Computed values

Q: What does DFT-LDA give for Ca2GeSe4 in Cmmm?
A: The calculated VBM–CBM gap is 0.00 eV.